Q: What does GGA-PBE give for Sr2OBr2 (Cmmm)?
A: The atomic volume is 27.6 Å³/atom.

Q: What does GGA-PBEsol give for CSi4 (R3m)?
A: The calculated density is 2.631 g/cc, the average nearest-neighbour interatomic distance is 2.081 angstrom, the a is 3.482 angstrom, the lattice parameter c is 44.83 angstrom and the mean distance d_avg of the 4 nearest atoms from the C site is 2.038 angstrom.

Task: estimate the SevenNet-l3i5 (machine-learned potential) result for CdAlGaTe4 (I-4).
Answer: c44 20.99 GPa, ν (Hill average) 0.258, longitudinal wave velocity of the polycrystalline aggregate 2.917 km/s, polycrystalline transverse sound velocity 1.667 km/s and elastic-constant Debye temperature TD 170.4 K

Task: estimate the GGA-PBE result for In3As2Sb (Imm2) (-1% axial strain in the [100] direction).
Answer: atomic volume 31.7 Å³/atom